DFT results

tetragonal Zn₂SSe [P4̄m2, No. 115], ordered, space group P4̄m2, 67% unlike pairs; PBEsol; ΔE relative to the P4̄m2 ordered structure (33% unlike pairs): 1.422 meV/atom